DFT results

rock-salt MgO, substitutional As impurity at the Mg site (AsMg) by DD-RSH-CAM => emission linewidth at 300 K for hole capture by the 0 charge state 0.92 eV
h-BN, substitutional C impurity at the B site (CB) by DD-RSH-CAM (remark: this method missed its lab check on levels) => emission linewidth at 300 K for hole capture by the 0 charge state 0.67 eV
tetragonal BaO₃Ti (space group P4mm, tetragonal), substitutional Cu impurity at the Ba site (CuBa) by DD-RSH-CAM (remark: the perfect host is probably unstable at 0 K; this method missed its lab check on levels) => FWHM at 300 K of the luminescence from electron capture by a centre of charge +1 0.71 eV
4H-CSi, Ni interstitial (Niᵢ) by DD-RSH-CAM (remark: a lower state may be missing; this method missed its lab check on levels) => FWHM at 300 K of the luminescence from electron capture by a centre of charge +1 0.45 eV
Dy2O3 (space group Ia-3), F on O's site by HSE06 (remark: this method missed its lab check on levels) => emission linewidth at 300 K for hole capture by the 0 charge state 0.65 eV
wurtzite ZnO (space group P63mc), P on O's site by DD-RSH-CAM (remark: this method missed its lab check on levels) => emission linewidth at 300 K for hole capture by the -1 charge state 0.51 eV
cubic O₃Y₂, substitutional Sn impurity at the Y site (SnY), 8a site, CN = 6 (O), d_avg = 2.28 Å by DD-RSH-CAM (remark: a charge may not be stable; the carriers may be the host's own; this method missed its lab check on levels) => emission linewidth at 300 K for hole capture by the -2 charge state 0.70 eV
cubic diamond (C), substitutional Pb (PbC) by DD-RSH-CAM (remark: not converged with the cell's size) => FWHM at 300 K of the luminescence from electron capture by a centre of charge +1 0.39 eV